rev-vdW-DF2 on r2SCAN+rVV10 geometries gives lone rhenium atom on a free-standing one-layer 1H-MoS2 membrane with a top-side S vacancy dimer (remark: the same calculation in r2SCAN+rVV10 missed its lab check; a lower state that displaces an atom of the sheet isn't counted) a ΔE_min (ref. adatom on pristine sheet) of -3.35 eV.